Computed values

InGaSeS2 (P-3m1) by G₀W₀@r²SCAN -> calculated electronic energy gap E_g in the G0W0 approximation 2.20 eV
Ba₂BeAlO₃N (C2/m) by G₀W₀@r²SCAN -> calculated electronic energy gap E_g in the G0W0 approximation 4.14 eV
LiGaAlSbO₆ (Pna2₁) by G₀W₀@r²SCAN -> calculated electronic energy gap E_g in the G0W0 approximation 5.26 eV
CsRbSi2 (C2/c) by G₀W₀@r²SCAN -> calculated electronic energy gap E_g in the G0W0 approximation 2.39 eV
Ba2SrBeO4 (P21/c) by G₀W₀@r²SCAN -> calculated electronic energy gap E_g in the G0W0 approximation 4.88 eV
MgMoS₄ (C2/m) by G₀W₀@r²SCAN -> calculated electronic energy gap E_g in the G0W0 approximation 1.93 eV
KYO₂ (R3̄m) by G₀W₀@r²SCAN -> calculated electronic energy gap E_g in the G0W0 approximation 6.55 eV
Cs10Mg7Zn3As10 (P-4m2) by G₀W₀@r²SCAN -> calculated electronic energy gap E_g in the G0W0 approximation 1.53 eV
Cd₅Zn(SH)S₅Cl (Pmn2₁) by G₀W₀@r²SCAN -> calculated electronic energy gap E_g in the G0W0 approximation 2.76 eV
GeSi₁₁C₁₂ (Pmc2₁), against: water by G₀W₀@r²SCAN -> calculated electronic energy gap E_g in the G0W0 approximation 3.37 eV
Lu₅Bi₃S₁₂ (Pm) by G₀W₀@r²SCAN -> calculated electronic energy gap E_g in the G0W0 approximation 2.85 eV
double perovskite Ba₂YBiO₆ (Fm3̄m), against: water by G₀W₀@r²SCAN -> calculated electronic energy gap E_g in the G0W0 approximation 4.42 eV
RbK₂NaMg₆Sn₂O₁₂ (Cmcm) by G₀W₀@r²SCAN -> calculated electronic energy gap E_g in the G0W0 approximation 6.23 eV
Li2BiTaO6 (R3) by G₀W₀@r²SCAN -> calculated electronic energy gap E_g in the G0W0 approximation 3.14 eV
Bi₂O(SeO₃)(SeO₄) (C2/c) by G₀W₀@r²SCAN -> calculated electronic energy gap E_g in the G0W0 approximation 4.56 eV
Cs3Ga2AsSe3 (Pnma) by G₀W₀@r²SCAN -> calculated electronic energy gap E_g in the G0W0 approximation 2.85 eV
PtSb₂(PO₄)₂(P₂O₇)₂ (R3̄) by G₀W₀@r²SCAN -> calculated electronic energy gap E_g in the G0W0 approximation 3.85 eV
Tl₂Si₄O₉ (P6₃/m) by G₀W₀@r²SCAN -> calculated electronic energy gap E_g in the G0W0 approximation 5.72 eV
V₂W₈Mo₂O₃₅ (P1̄) by G₀W₀@r²SCAN -> calculated electronic energy gap E_g in the G0W0 approximation 2.73 eV
Ba₂O(N₃)F (C2/c) by G₀W₀@r²SCAN -> calculated electronic energy gap E_g in the G0W0 approximation 6.17 eV
BaLa2O4 (Fd-3m) by G₀W₀@r²SCAN -> calculated electronic energy gap E_g in the G0W0 approximation 5.21 eV
barium metasilicate (P2₁2₁2₁) by G₀W₀@r²SCAN -> calculated electronic energy gap E_g in the G0W0 approximation 7.60 eV
TlGa2(BO3)3 (C2/c) by G₀W₀@r²SCAN -> calculated electronic energy gap E_g in the G0W0 approximation 5.00 eV
Ba₄MgTeO₈ (Cmmm) by G₀W₀@r²SCAN -> calculated electronic energy gap E_g in the G0W0 approximation 4.57 eV
Cs₄AuI₃ (Im3̄m), against: Si by G₀W₀@r²SCAN -> calculated electronic energy gap E_g in the G0W0 approximation 5.09 eV
CdBe2Se3 (Fdd2) by G₀W₀@r²SCAN -> calculated electronic energy gap E_g in the G0W0 approximation 3.85 eV
SrTh₂(CN₂)₂N₂ (R3̄m) by G₀W₀@r²SCAN -> calculated electronic energy gap E_g in the G0W0 approximation 3.06 eV
AgZnGaS3 (Cm) by G₀W₀@r²SCAN -> calculated electronic energy gap E_g in the G0W0 approximation 2.15 eV